## AgSnSr₂N in P4/mmm
PBEsol results
computed E_g: 0.0 eV

## ScCs₂FrF₆ in I4/m
HSE06 results
computed E_g: 8.1 eV

## Cu2Ga in P-3m1
PBEsol results
lowest optical phonon frequency at Γ (imaginary shown as negative): 57.22 cm-1

## Sn₂MgBeSb₄ in I-42m
rVV10 results
G_H: 20.36 GPa
Hill Young's modulus E_H: 52.42 GPa
C11: 62.43 GPa
C12: 31.27 GPa
C13: 32.22 GPa
C33: 54.52 GPa

## Y8Si5C in I-4, +2.4% biaxial strain in the (001) plane
r2SCAN results
lattice strain perpendicular to the (001) planes: -0.893 %

## SnAgNaMgS₄ in I-4, +2.4% uniaxial strain along [001]
HSE06 results
computed minimum vertical band gap: 2.605 eV

## AlGa₂As₂P in Cm
r2SCAN results
remark: doubtful
electron effective mass m*: 0.19 m0

## Al₂NiPtTi₂ in P-6m2
SevenNet-l3i5 (machine-learned potential) results
remark: without LO-TO splitting
highest-frequency Γ mode without LO–TO splitting: 299 cm-1

## PbSi₃Ge₄ in R3m
PBEsol results
lowest optical phonon frequency at Γ (imaginary shown as negative): 30.97 cm-1

## In₆Te₅S in Cm
r2SCAN+D3(BJ) results
density ρ: 5.429 g/cm^3
avg. NN distance r_NN: 2.731 angstrom
a-axis length: 7.357 angstrom
b: 12.74 angstrom
lattice parameter c: 9.206 angstrom
angle β between the conventional lattice vectors a and c: 105.5 deg

## TiHf₂Ag in P4/mmm
PBEsol results
lowest optical phonon frequency at Γ (imaginary shown as negative): 90.89 cm-1

## PdF₄ in Fdd2, +1.6% biaxial strain in the (001) plane
PBEsol results
remark: doubtful
mean high-frequency relative permittivity: 5.239
zero-frequency electronic refractive index (directional average): 2.289